DFT results

r2SCAN predicts that moganite (SiO2) [#15] (under biaxial strain of +1.5% in the (010) plane, other dimensions fixed) has a static dielectric constant of 4.3. Experiment gives unstrained SiO2 (amorphous, fused quartz) a static permittivity of 3.9 (at 1 MHz). PBEsol gives LiTaPtHg [#216] a static dielectric constant of 30.7. PBEsol predicts that Mg2ZrGeN4 [#31] has a static dielectric constant of 11.0. r2SCAN predicts that NaCaLaBr6 [#143] ((11-20)-plane biaxial strain: -0.75%) has a static dielectric constant of 11.3. r2SCAN+D4 gives MgZnSSe [#115] a static dielectric constant of 7.7. PBEsol predicts that BaSrAuBi [F-43m] (remark: doubtful) has a static dielectric constant of 40.1. r2SCAN gives YTlSe2 [#194] ((0001)-plane biaxial strain: +1%) a static dielectric constant of 21.6. r2SCAN gives Li2ThSnSe4 [#10] ((001)-plane biaxial strain: -1%) (remark: doubtful) a static dielectric constant of 48.7. r2SCAN gives KInC2O6 [#148] (under biaxial strain of +1.6% in the (0001) plane, other dimensions fixed) a static dielectric constant of 7.0. r2SCAN gives HfSn3O8 [#3] a static dielectric constant of 13.6. PBEsol gives CsMg4PAs2 [#123] (remark: doubtful) a static dielectric constant of 13.9. PBEsol predicts that MgZrIrGa [#216] (remark: doubtful) has a static dielectric constant of 36.4.